Computed values

AgBI$_4$ (P$\bar{4}$2c) by hybrid DFT (HSE06) => calculated band-gap energy 3.5 eV